First-principles data

Crystal & Space group & Case & Theory & Remark & Result \\
\hline
2H-aluminium nitride & - & Al_N, lowest formation energy configuration for each q & DD-r2SCAN & not checked against measurements & lowest principal elastic dipole moment at charge -1 and EF = Ev (positive sign: defect expands the lattice) 25.3 eV; intermediate principal value of the elastic dipole tensor (positive = expansive) for charge state -1, Fermi level at the VBM 29.3 eV; largest eigenvalue of the defect force-dipole tensor at charge -1, with the Fermi level at the valence band edge (positive when the defect expands the lattice) 37.2 eV \\
(001)-oriented surface of P21/c monoclinic Hf0.5Zr0.5O2 & - & with water at a chemical potential of -1.5 eV from a free molecule's energy at 0 K, lowest termination found & r2SCAN+rVV10 & this method missed its lab check & surface energy 1.49 J/m² \\
otherwise H-covered Si(110) & - & band of the antisymmetric deformation of GeH3 bonded to Ge (2 modes per cell) at the reacting site before the step GeH3* → GeH* + H2(g) (at two bonded surface atoms (Ge-GeH3 and Ge-H)), 1.3 nm² cell & r2SCAN+rVV10 & not checked against measurements; this method's intensities are noisy on Si and Ge, and weak ones by twofold or more & IR intensity per cell with the field normal to the surface 1.6 km/mol \\
amorphous indium gallium zinc oxide with an atomic ratio of In:Ga:Zn = 2:1:3 & - & Zn atom (bonded to 4 O at 1.89 to 2.06 Å), defect-free, melt-quenched sample 1 & LAK on r2SCAN geometries & such values missed their lab check; a learned potential made the glass & C_Q(⁶⁷Zn) 32.9 MHz \\
interstitial H in amorphous In-Ga-Zn oxide (In:Ga:Zn = 5:1:3) & - & - & hybrid DFT (HSE06) & a learned potential made the glass; not checked against measurements; some of its traps are shallow in r2SCAN, and may ionise in a larger cell & site-to-site standard deviation of the energy difference between the OH configuration with two adjacent trapped electrons and the hydride configuration (q = -1) 0.32 eV \\
gas-phase dissociative electron attachment e⁻ + Sn(allyl)2 → Sn(allyl) + allyl⁻ & - & - & PBE0-D3(BJ)//ωB97X-D3(BJ) & not checked against measurements & thermochemical threshold at 0 K 1.31 eV \\
surface decomposition of CH3CH2CH2C* to CH3CH2CHC* + H* on the Al termination of RuAl(100) & - & - & r2SCAN+rVV10//rev-vdW-DF2 & not checked against measurements & ΔE_rxn (species adsorbed separately) 0.14 eV \\
near-interfacial O_i defect in a SiO2/Si3N4 stack & - & 2.9 Å into the amorphous Si3N4 from interface 1, bonded to 2 Si at charge +1, bonded to 2 Si at charge -2, Fermi level at the VBM of amorphous Si3N4, against O2 molecules & DFT (r2SCAN) & one site in one model; includes a wider rearrangement of the stack; not converged with the cell's size; not checked against measurements & formation energy (q = -1) -0.90 eV \\
WSi2 & I4/mmm & C11b structure, in shear on (010) along [100], other stresses relaxed & DFT (r2SCAN) & not checked against measurements; in r2SCAN an instability sets in before the peak & engineering shear strain γ at the ideal shear strength 28 % \\
hydrolysis of the Si–Si bond in the SiGe cluster model SiH(GeH3)(SiH3)-SiH3 in aqueous solution & - & pure water, 3 explicit water molecules added, direct reaction, no adduct formed & B3LYP-D4/C-PCM & this method missed its lab check & increase in Gibbs energy at 25 °C across the pair of points setting the barrier in ωB97M-V 156.0 kJ/mol \\
a-Hf2Si2O5N2 & - & reaction Si-O + H2O → Si-OH + H-O of one molecule with one Si-O bond, minimum from a search over such bonds & r2SCAN+rVV10 & barely checked against measurements; a learned potential made the glass; probably about 0.2 eV too low, to judge by coupled cluster on molecules; the search is unsure in glasses with a metal; the attacked bond doesn't fully break & energy of the activated complex relative to the free gas and the bare glass -0.21 eV \\
wurtzite Al0.75Sc0.25N with As on 2.08% of the anion sites & - & stress-free, one quasi-random Al36Sc12N47As cell & DFT (r2SCAN) & - & longitudinal wave velocity along the c axis at constant electric displacement 9.30 km/s \\
cubic ZrN (zirconium(III) nitride) & No. 225 & Cu_N, rich limits from the elemental reference phases or the onset of spontaneous vacancy formation, neglecting secondary compound phases & optB86b-vdW on r2SCAN geometries & not checked against measurements & defect formation energy of dissolved Cu, Zr-rich chemical potentials, bulk Cu reference 2.29 eV; defect formation energy of dissolved Cu, N-rich chemical potentials, bulk Cu reference 5.11 eV \\
second transition state in the aqueous cleavage of the Si-Cl bond of SiCl3-Cl by OH⁻ & - & 3 further explicit waters, etchant at 1 mol/L, associative path; at this point: Si-Cl breaks & B3LYP-D4/C-PCM & - & Si–Cl distance to the leaving group 2.473 Å; modulus of the imaginary frequency ωi 40 cm-1 \\
the gas-phase dissociative ionization e⁻ + SiH2(NH2)2 → SiH(NH2)2⁺ + H + 2 e⁻ & - & - & ωB97M-V//ωB97X-D3(BJ) & not checked against measurements & thermochemical threshold at 0 K 9.72 eV \\
amorphous In-Ga-Zn oxide (In:Ga:Zn = 1:1:2) & - & O atom (bonded to 2 Ga and 1 Zn; 2.97 Å from the defect) at an O vacancy holding one H (charge +1; as H on metal; the missing O was bonded to 1 In, 1 Ga and 1 Zn; nearest metals Ga at 1.6 Å, In at 2.1 Å, Zn at 2.4 Å, Zn at 3.2 Å and Zn at 3.3 Å) & DFT (r2SCAN) & not checked against measurements; a learned potential made the glass; without the cell's charged background, about 0.2 eV higher per unit of positive charge; with the core hole its sign may differ & O 1s binding energy shift in the initial-state approximation, relative to the O mean in the pristine film 0.19 eV; O 1s BE shift (initial state only, same atom, defective minus pristine) 0.02 eV \\